Calculated properties

Calculations on AgN2HO6 (space group C2/c, monoclinic) with r²SCAN+rVV10 yield an E above hull of 33 meV atom⁻¹, a cohesive energy E_c of 3.61 eV per atom and a volumetric mass density of 3.48 g/cm³.
With r²SCAN+rVV10, we obtain for Y4AlTe3 (space group Cmmm, orthorhombic) an EFG V_zz (Al) of 1.21 ×10²¹ V/m², an aluminum electric field gradient (EFG) asymmetry parameter of 0.21, a size of the Al NMR quadrupolar coupling C_Q of 4.29 MHz and a highest nuclear quadrupole resonance frequency of aluminum of 1.28 MHz.